{"formula": "In2As3P3", "sg": "#160", "case": "(0001) surface", "xc": "r²SCAN", "r²SCAN adsorption energy E_ads of molecularly adsorbed CH4 [eV]": -0.15}
{"formula": "Ba2RhTaO6", "sg": "Fm-3m", "case": "(111) surface", "xc": "r²SCAN", "r²SCAN adsorption energy E_ads of molecularly adsorbed CH4 [eV]": -0.13}